First-principles data

Calculations on CaRhAu (Imma, no. 74) with r²SCAN yield an unscreened plasma energy of the conduction electrons of 4.07 eV, a smallest principal value of unscreened ħω_p of 3.83 eV, a first (lowest) plasmon energy of 10.80 eV, a plasmonic figure of merit −ε′/ε″ at 633 nm of 0.36, a fraction of incident sunlight absorbed by an opaque specimen of 36 % and a visible light transmittance of a 10 nm film of 26 %.

With r²SCAN, we obtain for Pt5CdAs (P4/mmm, no. 123) an interband part of Im ε(ω) at a photon energy of 0.5 eV of 37, an interband part of Im ε(ω) at a photon energy of 0.75 eV of 34, an interband part of Im ε(ω) at a photon energy of 1 eV of 54, an interband part of Im ε(ω) at a photon energy of 1.25 eV of 48, an interband part of Im ε(ω) at a photon energy of 1.5 eV of 37 and an interband part of Im ε(ω) at a photon energy of 2 eV of 32.

Calculations on Ba4SrCl10 (I4/m, no. 87) with r2SCAN+rVV10 yield a principal EFG component Vzz at the Ba site of 0.70 ×10²¹ V/m², an asymmetry parameter η of the Ba EFG tensor of 0.85, an abs(CQ) for Ba of 4.01 MHz, a max. NQR freq. (Ba) of 2.24 MHz, a principal EFG component Vzz at the Sr site of 0.018 ×10²¹ V/m² and an asymmetry parameter η of the Sr EFG tensor of 0.00.

With r2SCAN+rVV10 shifted to the HSE06 gap, we obtain for SrB2Se6 (Cmce, no. 64) a static index of refraction (electronic only) of 2.44, a high-frequency dielectric constant of 5.96, a refractive index at a wavelength of 589 nm of 2.62, a double refraction at long wavelengths of 0.247, a birefringence at 589 nm of 0.311 and a direct absorption onset at α = 1 μm⁻¹ of 2.87 eV.

With r2SCAN+U, we obtain for Ba4Bi3FeO12 (Im-3m, no. 229) a calculated Eg of 0.00 eV.

With r2SCAN+rVV10, we obtain for SrIn2Bi (P4/mmm) a volume per atom of 29.4 A^3/atom.

Calculations on SrLaAsSe (R3m, no. 160) with r2SCAN with spin–orbit coupling yield a VB split-off energy of 0.28 eV, a spin-splitting energy ΔE (VB) of 0.00 meV, a spin splitting ΔCB of 0.00 meV and a conduction-band spin-splitting coefficient α of 0.15 eV Å.

Calculations on Sc4ZnS2 (Cmcm) with r²SCAN yield a principal EFG component Vzz at the Zn site of -1.92 ×10²¹ V/m², an asymmetry parameter η of the Zn EFG tensor of 0.01, an abs(CQ) for Zn of 5.66 MHz, a max. NQR freq. (Zn) of 1.70 MHz, a principal EFG component Vzz at the S site of -0.53 ×10²¹ V/m² and an asymmetry parameter η of the S EFG tensor of 0.89.

Calculations on BPS4 (I222, no. 23) with r2SCAN+rVV10 yield a Bader partial charge averaged over B sites of 1.64 e, a Bader partial charge averaged over P sites of 1.60 e and a Bader partial charge averaged over S sites of -0.81 e.

Calculations on Co2NiInC (P4/mmm, no. 123) with r²SCAN yield a distance between the nearest cobalt and carbon atoms of 1.91 Å, a distance between the nearest nickel and carbon atoms of 1.92 Å and a distance between the nearest nickel and indium atoms of 2.70 Å.

Calculations on Ca4RhSn8 (Pmm2, no. 25) with r²SCAN yield an absorption cross section per unit volume of a small sphere in water from 400 to 700 nm of 22 μm²/μm³ and an absorption cross section per unit volume of a small sphere in water from 700 to 1350 nm of 3.7 μm²/μm³.

With r²SCAN, we obtain for Ru4Rh3Pt2 (C2/m, no. 12) a Ru 4d PDOS at EF (states/eV/Ru atom) of 0.99, a Rh 4d PDOS at EF (states/eV/Rh atom) of 0.92 and a Pt 5d PDOS at EF (states/eV/Pt atom) of 0.59.

With r²SCAN, we obtain for Ba4Sr2Ca3 (C2/m, no. 12) a magnetic moment per atom of 0.02 Bohr magnetons per atom.

With r²SCAN, we obtain for Ta2Fe3Pt (P63/mmc, no. 194) a magnetic moment per atom of 0.00 Bohr magnetons per atom.

With r²SCAN, we obtain for Tb2O(SeO3)2 (P42/ncm, no. 138) an electron effective mass of 1.40 m₀.

Calculations on C4H8N12O6 (P21/c) with r2SCAN+rVV10 yield a formation energy per atom of -0.12 eV per atom.